tetragonal Ru$_2$NiAl$_2$ (1 1 0) (space group #107) (6.2 Å film) was studied in MVS, where its WF equals 4.85 eV.
Within DFT-r2SCAN, the (110) surface of Zr2VTe4 (space group C2/m) (11.2 Å film) is found to have a WF of 4.52 eV.
Within DFT-PBEsol, rhombohedral SrIrCuZn (11$\bar{2}$0) (space group #160) (8.6 Å film) is found to have a WF of 3.67 eV.
The (110) surface of Ru4CoAl5 (space group P4/mmm) (8.3 Å film) was studied in DFT-HSE06, where its WF equals 4.86 eV.
rhombohedral Ti$_2$Cr$_2$C$_3$ (10$\bar{1}$1) (space group #166) (7.6 Å film) was studied in DFT-PBEsol, where its WF equals 4.55 eV.
Within r2SCAN+rVV10, the (100) surface of TaB2 (space group I41/amd) (4.8 Å film) is found to have a WF of 5.31 eV. Measurements on TaB2 (P6/mmm) find a work function of 4.09 eV (298 K).
The (10-10) surface of Zr3RuRh2 (space group P-3m1) (11.9 Å film) was studied in DFT-PBEsol, where its WF equals 3.75 eV.
The (101) surface of Zr4AlAs (space group P4/mcc) (6.3 Å film) was studied in DFT-HSE06, where its WF equals 3.49 eV.
tetragonal Fe$_5$Pt$_2$PdNi$_2$ (1 1 0) (space group #123) (7.4 Å film) was studied in DFT-HSE06 (remark: doubtful), where its WF equals 4.60 eV.
Within DFT-PBEsol, tetragonal Zr$_2$AuAg (1 1 0) (space group #99) (4.9 Å film) is found to have a WF of 4.15 eV.
Within DFT-r2SCAN, the (001) surface of In6GaBi2 (space group C2/m) (7.9 Å film) is found to have a WF of 3.78 eV.
orthorhombic Mg$_2$ZrIr$_3$ (0 1 0) (space group #65) (6.7 Å film) was studied in DFT (LDA), where its WF equals 4.77 eV.